amorphous mixed oxide of indium, gallium and zinc in the atomic proportions 2:1:2, O atom (bonded to 3 In and 1 Zn; 2.71 Å from the defect) at an O vacancy holding two H (charge 0; as two H on metals; the missing O was bonded to 3 In and 1 Zn; nearest metals In at 2.0 Å, Zn at 2.1 Å, In at 2.2 Å, In at 2.3 Å and Zn at 3.6 Å) / r2SCAN (remark: not checked against measurements; a learned potential made the glass; with the core hole its sign may differ) / initial-state O 1s binding energy relative to the average for oxygen in the defect-free film -0.27 eV / initial-state O 1s core-level shift (CLS) from the same atom's binding energy in the pristine structure 0.08 eV
dissociation of adsorbed CH3CHCH2 into adsorbed CH2CHCH2 and adsorbed H on the Si-terminated (011) surface of PtSi (b < a < c setting) precovered with 12.7 Pt per nm², 1.58 nm² cell / rev-vdW-DF2 (remark: this method missed its lab check on clean surfaces' barriers; the layer has a lower arrangement that the search missed; the surface itself rearranges; counts from the reactant's rearranged layer; the layer is metastable) / transition-state energy relative to the gas-phase reactant -0.62 eV
(101) surface of α-cristobalite SiO2 with 4.9 Q³ silanols per nm², reaction O-WF5* + tBuOH → O-WF4(OtBu)* + HF (co-reactant's ligand exchange; following O-H* + WF6 → O-WF5* + HF; the grafted W is bonded to one O of the surface), 1.63 nm² cell / HSE06-D3(BJ)//r²SCAN+rVV10 / calculated HOMO–LUMO gap of the thin slab before reaction (including surface states) 4.50 eV / ε_HOMO of the starting slab relative to the vacuum level -9.40 eV / position of the initial slab's lowest empty electronic state relative to E_vac -4.90 eV / calculated energy gap of the thin slab including surface states at the reaction's saddle point 4.80 eV / calculated thin-slab Eg including surface states after reaction and desorption of any gaseous byproduct 5.05 eV / highest occupied level of the slab relative to the vacuum level after the reaction and removal of any gaseous product -9.00 eV
a 4-layer stack of GaS in AbbA BccB CaaC BccB stacking, sites lettered from the bottom, anions in capitals / r²SCAN+rVV10 (remark: not checked against measurements) / highest valence-band energy minus the top-side vacuum energy, at 0.07 of the way from the Γ point to the K point -5.963 eV / wavefunction weight on layer 1 from the bottom at the valence band edge Ev 13 % / wavefunction weight on layer 2 from the bottom at the valence band edge Ev 36 % / wavefunction weight on layer 3 from the bottom at the valence band edge Ev 37 % / wavefunction weight on layer 4 from the bottom at the valence band edge Ev 14 % / CB edge position (M point) vs. top vacuum level -3.879 eV
wurtzite GaN in P63mc, Be on Ga's site next to Mg on Ga's site, charge -1, spin 1/2, about C1 symmetry, nucleus: Ga with 4 N at 1.94 to 1.96 Å, 3.44 Å from the atom with the most spin / PBEsol on HSE06 geometries (remark: the isotropic part lacks core polarization) / ⁶⁹Ga isotropic hyperfine coupling -20.3 MHz / ⁶⁹Ga anisotropic hyperfine parameter b (A∥ = a + 2b) 0.48 MHz
BaZrO3 (barium zirconium oxide) in #221, mode I cleavage on (100), cubic perovskite structure, cut between atomic planes 2.10 Å apart, with Zr and O outermost on one side and Ba and O on the other / r2SCAN / broken-bond density 28.3 per nm² / longitudinal elastic constant normal to the plane 320 GPa
reaction SiI2OC(CH3)(CHC(CH3)(O))* → SiIOC(CH3)(CHC(CH3)(O))* + I* on Sc/Si-terminated ScSi(010) (axes c < a < b) / RPBE//rev-vdW-DF2 (remark: further bonds break past the saddle) / Ea from the adsorbed reactant 0.13 eV
first intermediate in the cleavage of the Zr–O bond of the ZrO2 cluster model Zr(OH)2F-OZr(OH)3 by HF in aqueous solution, 3 further explicit waters, etchant at 1 mol/L, a path on which the metal first binds the new group; at this point: with the bond whole and a new group other than water on the metal / ωB97M-V/SMD//B3LYP-D4 / Zr(central)–O(leaving) Wiberg index 0.83 / IAO charge on the central Zr atom 1.77 e / leaving O atom charge (IAO) -0.84 e
zinc-blende GaAs in F-43m, O on As's site next to a vacancy of As, net spin 0 μB at charge 0 and 1 μB at charge -1 / r2SCAN (remark: one charge is never the lowest (negative U); the same atoms are lower as another defect; such values missed their lab check) / luminescence band width at 0 K for capture of a hole by the defect with charge -1 0.15 eV
HfO2 (orthorhombic, Pca21, polar) with 3.12% of the anions replaced by S, stress-free, Hf32O62S2 cell / LDA (remark: not checked against measurements) / a-axis lattice parameter 5.214 angstrom / unit-cell edge b 5.013 angstrom / cell parameter c 5.007 angstrom
O-O-bond-conserving cleavage of the Si-N bond of SiH(OH)2-NHSiH3 by anionic HO2⁻ in water (cluster model of silicon nitride), 3 further explicit waters, etchant at 1 mol/L, associative path / ωB97M-V/SMD//B3LYP-D4 (remark: this method missed its lab check; ωB97M-V's Si-N barriers are far below those from measured etch rates) / ΔE‡_elec(gas) contribution to ΔG‡ (25 °C) 41.2 kJ mol⁻¹ / continuum solvation component of the Gibbs free energy barrier at 25 °C -6.2 kJ mol⁻¹ / zero-point vibrational energy (ZPVE) contribution to the Gibbs energy of activation at 25 °C -5.1 kJ mol⁻¹ / thermal enthalpy contribution to ΔG‡ at 25 °C -3.8 kJ mol⁻¹ / entropic barrier −TΔS‡ at 25 °C 10.0 kJ mol⁻¹
dissociation of Mo(NH2)(CO)4* into Mo(NH2)(CO)3* and CO* on Mo/N-terminated β-Mo2N(001) / optB88-vdW//rev-vdW-DF2 (remark: this method puts whole depositions too far uphill; a ligand is bound by another atom than usual) / energy of reaction with all species adsorbed separately 0.11 eV
monoclinic HfO2(-111), hydroxylated with 2.3 singly coordinated (terminal) OH and 2.3 bridging OH per nm², ordered monolayer of the silanetriol C10H7F17O3Si (O-H* + R-Si(OH)3 → O-Si(OH)2R* + H2O, R = 1H,1H,2H,2H-perfluorodecyl), 2.29 molecules per nm², 1 per cell / rev-vdW-DF2 (remark: this kind of calculation missed its lab check; such changes were mostly too negative; the silanes aren't cross-linked; protons moved, so the layer isn't quite the equation's product; includes a rearrangement of the surface) / surface-dipole contribution to the work function change on coating (vacuum-level step, no band bending) -0.27 eV
NH2/NH-terminated β-Si3N4(10-10) (4.5 NH2 nm⁻², 4.5 NH nm⁻²), band of the symmetric N-H stretch of hydrogen-bonded NH2 bonded to Si (2 modes per cell) at the reacting site before the step N-H* + SiMe3(NMe2) → N-SiMe3* + HNMe2, 1.3 nm² cell / rev-vdW-DF2 (remark: not checked against measurements) / infrared intensity per cell for polarization perpendicular to the surface 4.2 km/mol
bond scission in SiBr3Cl* yielding SiBr2Cl* + Br* on hexagonal MoSi2(10-11) terminated by Si atoms / r²SCAN+rVV10//rev-vdW-DF2 (remark: not checked against measurements; the surface itself rearranges) / energy of reaction with all species adsorbed separately -1.19 eV
F-43m CdTe containing 2.3×10²⁰ cm⁻³ of Li_Cd defects (1.56% of Cd sites), periodic array of neutral dopants, at the undoped r2SCAN+rVV10 lattice, no spin-orbit coupling / LAK on r²SCAN geometries (remark: not checked against measurements) / Fermi level position below the valence band maximum 0.078 eV / energy difference between the conduction band edge and the Fermi level (Ec − EF) 1.510 eV
MgO in Fm-3m, Sn on Mg's site, net spin 1 μB at charge +1 and 0 μB at charge 0 / DD-r²SCAN (remark: one charge is never the lowest (negative U); such values missed their lab check) / vertical emission energy for radiative electron capture at charge state +1 1.50 eV / E_abs for electron photoemission to the conduction band from q = 0 (vertical) 4.48 eV / vertical emission energy for radiative capture of a hole by the defect in charge state 0 4.14 eV / vertical absorption energy for exciting a valence band electron to the defect at charge +1 7.12 eV
C on O's site near the interface of amorphous Al2O3 on amorphous InGaZnO4, 0.1 Å into the amorphous InGaZnO4 from interface 2 / TASK (remark: one site in one model; one charge is only metastable; the glass itself may hold the carrier; includes a wider rearrangement of the stack; an unsure charge correction; its depth differs with its charge; the same calculation in HSE06 missed its lab check) / Et − Ev (+4/+3), a-InGaZnO4 2.75 eV
hydrolytic cleavage of the tungsten–oxygen bond of the WO3 model compound WO2(OH)-OWO2OH by H3O⁺ in aqueous acid, 2 further explicit waters, etchant at 1 mol/L, hydrolysis / r²SCAN-D4/SMD//B3LYP-D4 (remark: this method missed its lab check; in ωB97M-V/SMD it lies below a neighboring minimum, so is no barrier from that side; includes the metal's uptake of water; the metal may hold too few waters; forms with a further bridge, which can be much lower, were left out) / activation free energy ΔG‡ for breaking the W-O bond at 25 °C (referenced to infinitely separated reactants) 21.3 kJ mol⁻¹
amorphous mixed oxide of indium, gallium and zinc in the atomic proportions 4:2:3, In atom (neighbours O at 2.02, 2.15, 2.15, 2.23 and 2.37 Å; nearest metal Zn at 2.96 Å; 2.27 Å from the defect) at an O vacancy with one H 3.5 Å away (charge 0; as H on metal; the missing O was bonded to 1 In, 1 Ga and 2 Zn; the metals nearest to the vacant site are In at 1.7 Å, In at 2.2 Å, In at 2.3 Å, Zn at 2.9 Å and Ga at 3.4 Å) / HSE06 on r²SCAN geometries (remark: a learned potential made the glass; this form is never the stable one in HSE06) / l = 0 component of the spin population in the atom's PAW augmentation sphere 0.022 electrons / p-projected spin density integrated over the atomic PAW sphere 0.029 electrons / d component of the site-projected spin magnetisation (PAW sphere) 0.010 electrons
MoCl5 adsorbed on the Mo(321) surface precovered with 10.8 × 10^14 NH/cm², 1.11 nm² cell / r²SCAN+rVV10//rev-vdW-DF2 (remark: the same calculation in rev-vdW-DF2 missed its lab check on clean surfaces; the layer rearranges into a higher form than its reference, and a lower one may exist; an adsorbed state may be short-lived; it may split as it lands) / change in adsorption energy relative to the clean surface (positive = weaker binding) 3.35 eV
F-modified a-InGaZnO4 (O → 2 F, 3.4 per nm²), initially bare, recoil ejection of GaF from the surface, kick along the outward normal to the group GaF as a whole with ligands that it shared with its neighbours, which has 2 Ga-O, 2 Ga-F and 1 F-Zn bonds to the surface and whose Ga lies 1.52 Å below the highest atom, 1.16 nm² cell at 0 K / r²SCAN molecular dynamics (remark: not checked against measurements; it passes close to another atom; a weaker kick sends it skimming sideways, and might free it in the end; a learned potential made the glass; the threshold for a recoil of one of its atoms alone could be quite different) / minimum recoil energy for the Ga to leave as GaF3 14.5 eV
SrTiO3 in non-crystalline form, reaction Ti-O + H2 → Ti-H + H-O of one molecule with one Ti-O bond, mean over 3 typical bonds / rev-vdW-DF2 on r²SCAN+rVV10 geometries (remark: the same calculation in r2SCAN+rVV10 missed its lab check on reaction energies; a learned potential made the glass; the search is unsure in glasses with a metal; reducing the cations instead may be far more favourable; at some sites the attacked bond doesn't fully break) / net reaction energy E_rxn (reference: molecule in vacuum and empty glass matrix, negative values favorable) 1.23 eV
interstitial H in amorphous In-Sn-Zn-O with an In:Sn:Zn atomic ratio of 4:1:1, mean over samples, Fermi level at the conduction band minimum, against ½H2 / r2SCAN (remark: a learned potential made the glass; the activation energy is too high, to judge by measurements on In-Ga-Zn oxides) / E_form,min + E_mig (long-range), charge +1 -0.41 eV